Computed values

| formula | space group | case | functional | remark | result |
|---|---|---|---|---|---|
| ZnO(0001) (wurtzite, hydroxylated, bridging OH 5.6/nm²) | - | reaction HfCl4 → HfCl3* + Cl*, surface cell area 1.08 nm² | HSE06-D3(BJ)//r²SCAN+rVV10 | r2SCAN+rVV10 missed its lab check on barriers; includes a rearrangement of the surface; the polar slab has an unscreened field | ETS − EIS, with the adsorbed state as initial state (IS) 0.53 eV |
| P21/c ZrO2 with 3.12% of the cations replaced by Ce | - | relaxed lattice parameters and positions (zero stress), one Zr31CeO64 SQS, no configurational averaging | DFT (LDA) | not checked against measurements | ΔE relative to the polar Pca2_1 phase -32.6 meV per formula unit |
| stack of two identically oriented WSe2 monolayers with an interlayer registry halfway between AbA BcB and AbA CaC | - | biaxial strain ε = -1%, site order: bottom to top, uppercase = anion | r²SCAN+rVV10 | not checked against measurements | energy difference ΔE with respect to the AbA BcB stacking order 13.75 meV per unit cell; perpendicular distance between facing atomic planes of neighbouring layers 3.396 angstrom |
| a-Si2N2O | - | reaction Si-N + NH3 → Si-NH2 + H-N of one molecule with one Si-N bond, local geometry of one bond selected for a low transition state: length 1.79 Å, Si–N–Si angles involving it 93° and 156°, 4 N nearest neighbours at the attacked Si, 3 Si at the leaving N | r²SCAN+rVV10 | a learned potential made the glass | zero-point shift in the energy of the molecular precursor state at the bond (free gas and empty glass as reference) 0.16 eV; zero-point energy (ZPE) contribution to the transition state energy, referenced to the isolated molecule and the empty glass 0.04 eV; zero-point energy correction to the reaction energy (relative to the free gas and the empty glass) 0.11 eV |
| a-SiO2 with 4.1 F atoms/nm² | - | etch step (*O)2SiF2 + HF(g) + NH3(g) → (*O)SiF3 + *OH + NH3(g) (HF breaking the Si-O back bond, with NH3 as the proton's relay), at the Si atom initially bonded to two F (1.56, 1.58 Å) and two O (1.60, 1.61 Å), 1.61 Å bond cleaved, 1.45 nm² surface cell | rev-vdW-DF2//r²SCAN+rVV10 | r2SCAN+rVV10 missed its lab check on barriers; a barrierless path may exist; a higher saddle may lie on the way; one patch of a glass that a learned potential made; one site of one small amorphous model; the saddle covers only a later part of the step; the surface is metastable, as it has a lower form | relative TS energy (separated reactants = 0) -1.02 eV |
| Si2Ti | Fddd | Li incorporated on the Ti sublattice, rich limits from the elemental reference phases or the onset of spontaneous vacancy formation, neglecting secondary compound phases | optB86b-vdW on r²SCAN geometries | not checked against measurements | solution energy of Li under Ti-rich conditions, relative to bulk Li 2.63 eV; solution energy of Li under Si-rich conditions, relative to bulk Li 0.98 eV |
| low-density a-InGaZnO4 (ρ = 4.75 g/cm³) | - | O atom (bonded to 2 In and 1 Ga at 1.90 to 2.07 Å), defect-free quenched configuration #8 | r²SCAN with semicore states | such values missed their lab check; a learned potential made the glass | ¹⁷O NMR quadrupolar coupling parameter C_Q 5.48 MHz |
| adsorbed Al atom on the mixed Al/Cu termination of C2/m CuAl(001) | - | β = 125° unit cell, ideal cut with the energetically most stable termination | DFT-PBEsol | not checked against measurements | effective formation energy (stoichiometric bulk reference, 300 °C) 0.41 eV |
| SiF overlayer on Pt(111) | - | supercell area of 1.29 nm² | r²SCAN+rVV10//rev-vdW-DF2 | the surface itself rearranges | mean energy of formation per adspecies at a surface density of 7.0 nm⁻², relative to HF(g), SiH4(g) and H2(g) -3.60 eV |
| P42/nmc tetragonal Hf0.25Zr0.75O2 containing 6.25% germanium on the metal sites | - | relaxed lattice parameters and positions (zero stress), one Zr23Hf7Ge2O64 SQS, no configurational averaging | DFT (r2SCAN) | not checked against measurements | shortest edge length of the pseudo-cubic unit cell 5.074 angstrom; intermediate pseudocubic lattice parameter 5.075 angstrom; longest pseudocubic lattice parameter 5.232 angstrom |
| reaction Co(acac)* + H* → Co* + Hacac* on Al/Co-terminated CoAl(110) | - | Hacac: acetylacetone (enol), acac: acetylacetonate | optB88-vdW//rev-vdW-DF2 | this method puts whole depositions too far uphill; the program warned about an electronic state | energy change of the surface reaction, each species adsorbed on its own 1.07 eV |
| gaseous PtCl2(CO)2 | - | name: dicarbonyldichloroplatinum | B2GP-PLYP-D3(BJ)//ωB97X-D3(BJ) | not checked against measurements | vertical ionization energy 10.15 eV; adiabatic ionization potential 9.71 eV; EA (vertical) 1.01 eV; adiabatic electron affinity 1.81 eV; anion vertical electron detachment energy (VEDE) 2.88 eV |
| H2 adsorbed on Ru(0001) precovered with 2.5 chd per nm² | - | 1.59 nm² cell, chd: 1,3-cyclohexadiene | r²SCAN+rVV10//rev-vdW-DF2 | the same calculation in rev-vdW-DF2 missed its lab check on clean surfaces; an adsorbed state may be short-lived; it may split as it lands; the clean surface's cell may differ in width | change in E_ads with respect to the pristine surface (positive = less strongly bound) 0.28 eV |
| Si2W | I4/mmm | suspended (001)-oriented film, 0.39 nm in thickness,, 3 atomic layers thick, terminated on each side by Si 1.29 Å above the next W plane before relaxation, current in the [110] direction at 300 K | PBEsol on rescaled r²SCAN geometries | not checked against measurements; a lower magnetic state may have been missed | ballistic electrical conductance per unit width with a rigid -0.2 eV shift of the Fermi level 6.58 G₀/nm; ballistic electrical conductance per unit width with a rigid -0.1 eV shift of the Fermi level 7.96 G₀/nm; ballistic electrical conductance per unit width with a rigid +0.1 eV shift of the Fermi level 7.12 G₀/nm; ballistic electrical conductance per unit width with a rigid +0.2 eV shift of the Fermi level 7.26 G₀/nm |
| (0001)-oriented α-Al2O3 with 15.3 HCl/nm² adsorbed on a previously adsorbate-free surface | - | 1.37 nm² supercell | r²SCAN+rVV10 | a rebuilt layer, which a real surface needn't reach | average Bader charge, before surface modification, on surface O atoms that receive 1 added H -1.72 e; mean net atomic charge (Bader) after modification, surface O with 1 added H neighbours -1.52 e; average backbond length to Al before the modification for surface O bound to 1 of the added H (intact backbonds only) 1.871 angstrom; mean d(O–Al) of intact back bonds, post-modification, surface O with 1 added H 1.907 angstrom |
| amorphous Ga2O3 | - | Ga atom (neighbours O at 1.83, 1.85 and 1.93 Å; nearest metal Ga at 3.07 Å; 1.91 Å from the defect) with the most spin in its sphere at an O vacancy (charge +1; the missing O was bonded to 3 Ga; nearest metals Ga at 1.9 Å, Ga at 2.3 Å, Ga at 2.5 Å, Ga at 2.7 Å and Ga at 2.9 Å) | DFT (r2SCAN) | a learned potential made the glass; the structure isn't a minimum in HSE06; this form is never the stable one in HSE06 | site-projected s spin magnetisation (PAW sphere) 0.145 electrons; spin-up minus spin-down p occupancy of the atom's PAW sphere 0.109 electrons; atomic d spin population ρd within the PAW radius 0.003 electrons |
| amorphous In-Ga-Zn-O (In:Ga:Zn = 3:1:1) | - | Ga atom (with a share of the trapped electrons; neighbours O at 1.92, 1.93 and 1.99 Å; nearest metal In at 2.96 Å; 1.58 Å from the defect) at an O vacancy (charge 0; the missing O was bonded to 2 In and 1 Ga; nearest metals Ga at 1.6 Å, In at 1.9 Å, In at 2.6 Å, In at 3.5 Å and In at 3.7 Å) | DFT (r2SCAN) | such values missed their lab check; a learned potential made the glass; it may ionize in a larger cell | ⁷¹Ga quadrupolar coupling constant C_Q 13.6 MHz; asymmetry parameter η of the electric field gradient tensor 0.63 |
| HfO4Zr | P-1 | F incorporated on the O sublattice, ordered alloy, host site 2i (neighbors: 1 × Hf, 2 × Zr, 1 × O, ⟨d⟩ = 2.20 Å) | DD-RSH-CAM | this method missed its lab check on levels | zero-phonon line (ZPL) for hole capture at q = 0 5.95 eV; lattice relaxation energy for hole capture by the 0 charge state 0.91 eV; avg. phonon energy (h⁺ capture at q = 0) 72 meV; lower-bound estimate of the Huang–Rhys parameter S for hole trapping in charge state 0 12.5; classical nonradiative hole-trapping barrier (defect charge 0 before capture) 7.02 eV; photoluminescence peak energy for radiative recombination of a valence-band hole with the defect in charge state 0 5.04 eV |
| Cu vacancy on Al-terminated D513 Cu2Al3(0001) | - | ideal bulk termination | DFT (r2SCAN) | this method missed its lab check on pure metals' adatoms; its lowest form is Al vacancy plus Al on Cu's site; a lower path may exist; another, rearranged cut of this plane is lower; this ideal face wouldn't be stable in equilibrium | migration barrier 1.65 eV; diffusion activation energy including the defect formation energy, for the stoichiometric crystal at 300 °C 2.78 eV; migration barrier counted from the lowest metastable state on its path 1.48 eV |
| 4H-CSi | - | Si-site vacancy complexed with an interstitial O atom, 4H polytype, charge +1, spin 1/2, on the hexagonal site of Si, about Cs symmetry, nucleus: O with 3 C at 1.65 to 1.66 Å, part of the defect, 2.6 Å from the atom with the most spin | hybrid DFT (HSE06) | a lower, rearranged state exists | ¹⁷O HFC principal value Aii (lowest in magnitude) -75.4 MHz; oxygen-17 hyperfine interaction tensor eigenvalue with the middle absolute value -75.4 MHz; principal component of A(¹⁷O) with the largest absolute value -86.7 MHz; A_iso^core(¹⁷O) 1.50 MHz |
| gas-phase dissociative ionization e⁻ + 4-ClC6H4NH2 → C6H6N (SMILES Nc1cc[c]cc1) + Cl⁺ + 2 e⁻ | - | parent molecule: 4-chloroaniline | r²SCAN-D4//ωB97X-D3(BJ) | - | thermochemical reaction threshold ΔE(0 K) 17.08 eV |
| gaseous BuPO3H2 | - | name: butylphosphonic acid | B2GP-PLYP-D3(BJ)//ωB97X-D3(BJ) | not checked against measurements; more diffuse functions might bind the anion more; the ion is at best metastable | adiabatic electron affinity -0.28 eV; anion vertical electron detachment energy (VEDE) 0.12 eV |
| H–Ge(100)(2×1) with one Ge–H bond per dimer atom | - | band of the rock of CH3 bonded to N (mixed with the antisymmetric N-C stretch of CH3 bonded to N; the 3rd highest in wavenumber of 3 such; one mode per cell) at the reacting site after the step Ge-H* + SiMe3(NMe2) → Ge-NMe2* + SiHMe3, 1.3 nm² surface cell | rev-vdW-DF2 | the product may have lower forms | harmonic wavenumber 1036 cm^-1 |
| LiMg2Tl | Fm-3m | r2SCAN-relaxed structure | r²SCAN+SOC | the lattice has imaginary phonons at 295 K in one or more functionals | product of bulk resistivity and electron mean free path, ρ₀λ, for constant mean free path 26.4 ×10⁻¹⁶ Ω m² |
| CN overlayer on tetragonal MoSi2(112) with Si termination | - | supercell area of 1.24 nm² | rev-vdW-DF2 | the surface itself rearranges; may be far too high, as forms that rebuild the surface were set aside | φ (coverage 11.3 nm⁻²) 7.58 eV; Bader net charge per adsorbed species (mean) at 11.3/nm² -1.51 e |
| the gas-phase ion-pair formation e⁻ + ZrCl3(SMe) → ZrCl3⁺ + SMe⁻ + e⁻ | - | - | PBE0-D3(BJ)//ωB97X-D3(BJ) | not checked against measurements | thermochemical reaction threshold ΔE(0 K) 9.65 eV |
| MoOF2 adsorbed on Mo(321) | - | - | optB88-vdW//rev-vdW-DF2 | the same calculation in rev-vdW-DF2 missed its lab check on binding energies; some starts fell apart, so it may be short-lived | harmonic free energy of adsorption at 10 Pa and 200 °C -3.95 eV; harmonic free energy of adsorption at 10 Pa and 300 °C -3.65 eV; harmonic free energy of adsorption at 10 Pa and 400 °C -3.35 eV |
| amorphous In-Zn oxide (In:Zn = 1:3) | - | Zn atom (bonded to 5 O at 1.97 to 2.22 Å), defect-free, quenched sample 2 | r²SCAN with semicore states | such values missed their lab check; a learned potential made the glass | ⁶⁷Zn NMR quadrupolar coupling parameter C_Q 22.5 MHz |
| Si0.5Ge0.5(100)(2×1) surface with one hydrogen atom bonded to each end of every dimer | - | surface Ge atom (bonded to 3 Si, and to Mo of the adsorbate; level with the adsorbate-free surface's top heavy atom) beside reacted MoO2Cl2 (split into Cl2HMoO (with H from the slab, on Ge) and O (on Si)), adsorption density 0.82 nm⁻² | r²SCAN ΔSCF on r²SCAN+rVV10 geometries | its lab check passed, but had no case like this; one random arrangement of the alloy; a 3p hole stands in for the 3d one; other products may be lower | Ge 3d5/2 BE (vs. E_vac of the adsorbate-free surface, one-point calibration to experiment) 33.77 eV; Ge 3d5/2 relative binding energy (substrate line set to zero) 0.14 eV; initial-state component of the Ge 3d5/2 binding energy shift with respect to the substrate line 0.08 eV; final-state component of the Ge 3d5/2 CLS (referenced to the substrate line) 0.06 eV |
| near-interface H interstitial at Al2O3 on GaN(0001) | - | 3.5 Å into GaN from interface 2, N face (000-1) of GaN against Al2O3, bonded to 1 N at charge +1 and to 3 Ga at charge -1 | HISS | one site in one model; shallow levels aren't counted; its depth differs with its charge | stable charge state at the VBM of GaN 1 e; q(EF = E_CBM), GaN -1 e |
| amorphous In-Ga-Zn-O (In:Ga:Zn = 1:3:2) | - | O atom (bonded to 1 In and 2 Ga; 3.35 Å from the defect) at an O vacancy holding one H (charge -1; as H on metal; the missing O was bonded to 2 In and 1 Ga; nearest metals In at 1.4 Å, In at 1.8 Å, Ga at 2.3 Å, Zn at 3.4 Å and Zn at 3.4 Å) | HSE06 on r²SCAN geometries | such values missed their lab check; a learned potential made the glass; metals trap two of the electrons, and in HSE06 such forms are almost never as stable as charge +1 | ¹⁷O NMR quadrupolar coupling parameter C_Q 5.63 MHz |
| ScSi | Cmcm | Si vacancy | RPBE + defect scattering theory | not checked against measurements; it's magnetic in only some functionals | direction-averaged residual resistivity per atomic percent in the dilute limit 51.6 μΩ cm per at.% |